With r2SCAN+rVV10 with HSE06 band edges, we obtain for potassium incorporated on the barium sublattice (K(Ba)) in Al2BaTe4 in P4/nbm, #125 (in the growth environment that most promotes this defect) (remark: further charges may be stable) a formation energy with Fermi level at valence band top (charge 0) of 0.86 eV and a formation energy with Fermi level at valence band top (charge -1) of 1.03 eV.

With r2SCAN with HSE06 band edges, we obtain for tin incorporated on the indium sublattice (Sn(In)) in InLi4AsO6 in C2, #5 a unpaired electrons (charge +1) of 0.00, a unpaired electrons (charge 0) of 1 and a unpaired electrons (charge -1) of 0.00.